Calculated properties

freestanding (001)-oriented monoclinic HfO₂ (P21/c) thin film with a thickness of 6 cation layers, with 1 HCl taken up on each face per 26 Å² cell; r2SCAN+rVV10 (remark: not checked against measurements); average net cation charge from Bader analysis in cation layer 1 from the surface, mean of both surfaces 2.61 e; average net cation charge from Bader analysis in cation layer 2 from the surface, mean of both surfaces 2.65 e; average net cation charge from Bader analysis in cation layer 3 from the surface, mean of both surfaces 2.65 e